DFT results

Compound; Symmetry; System; Functional; Remark; E_form [eV/atom]; experiment
MgZrPdCd; F-43m, No. 216; -; WC; -; -0.4; -
C20H28Se4; P-1, No. 2; -; r2SCAN+D3(BJ); -; -0.1; -
Ba2SrIn3Si3H3; R3; -; DFT-r2SCAN; -; -0.4; -
GeCSi6; Cmm2; -; DFT-PBEsol; -; 0.3; -
Ir4CoAl5; P4/mmm, No. 123; -; DFT (LDA); doubtful: it includes the strain energy of another functional's geometry; -0.9; -
Nb2Ni7; C2/m; -; OFR2; doubtful: it includes the strain energy of another functional's geometry; -0.3; -
Ta5MoSi8; Amm2, No. 38; -; DFT-PBEsol; -; -0.5; -
vanadium digermanide (VGe2); Pnma, No. 62; -; DFT-r2SCAN; -; -0.1; -
InGa2NAsP; Pm, No. 6; Pm ordered phase, 67% dissimilar pairs; DFT-r2SCAN; -; -0.3; -
TiPd2Ag4; C2/m, No. 12; -; DFT-PBEsol; -; -0.2; -
BaLaAlO4; I4mm, No. 107; -; WC; -; -3.1; -
Ta2Nb2Ir5; Immm, No. 71; -; DFT-HSE06; -; -0.7; -
Re2SSeTe2; P3m1, No. 156; -; DFT-r2SCAN; doubtful: it includes the strain energy of another functional's geometry; 0.0; -
Ca2Cu; Pnma; -; PBEsol+D3(BJ); doubtful: it includes the strain energy of another functional's geometry; 0.0; -
La2FeIr4Ga3; P-4m2, No. 115; -; PET-OMat-S (machine-learned potential); not the ground state; -0.6; -
ZrTaSi; I4/mmm, No. 139; -; PET-OMAD-S (machine-learned potential); -; -0.8; -
Ba4Cu2Au; P-1, No. 2; P-1-type ordering; DFT-PBEsol; -; -0.1; -
B5N3As2; Cm, No. 8; -; SOGGA; -; -0.3; -
Fe5B2; C2/c, No. 15; -; DFT-r2SCAN; doubtful; -0.1; -
NaLuTe2; P6_3/mmc, No. 194; -; DFT-PBEsol; -; -1.2; -
TaCu5; P4/mmm, No. 123; -; rev-vdW-DF2; -; 0.1; -
Mg2LaWO6; R3; -; RPA@r2SCAN; -; -2.8; -
cadmium tin phosphide (CdSnP2); Amm2, No. 38; -; DFT-PBEsol; doubtful: it relaxed to a cell whose proportions differ from the given one's by over 8%; 0.0; CdSnP2 (I-42d): formation enthalpy -89.8 kJ/mol
MgCdTe2; Cm, No. 8; Cm ordered phase, 54% dissimilar pairs; DFT-PBEsol; -; -0.6; -